Computed values

2H-molybdenum sulfide selenide (P63mc), fluorine-on-selenium substitution by DD-RSH-CAM => (+1/0) defect level above the top of the valence band 0.38 eV, (+1/0) defect level below the bottom of the conduction band 0.95 eV
half-Heusler BiNiSc, oxygen-on-bismuth substitution by r²SCAN with HSE06 band edges (remark: further charges may be stable) => (-2/-3) defect level above the top of the valence band 0.18 eV, (-2/-3) defect level below the bottom of the conduction band 0.08 eV